DFT results

With DFT (LDA), we obtain for FeRhCoSi (F-43m) (+2% uniaxial strain along [001]) a density of states within about 0.2 eV of the Fermi energy of 1.449 states/eV per atom, a ⟨v_F⟩ of 1.940 10⁵ m/s, a spin polarisation near the Fermi level of -66.80 % and a maximum local spin moment of 2.737 μB.